Simulation summary

formula	space group	system	method	lowest direct exciton binding energy [eV]	E_opt (first bright exciton) [eV]
rhombohedral KClF6	R-3m	+0.8% (11-20) biaxial strain	HSE06+BSE	2.805	2.493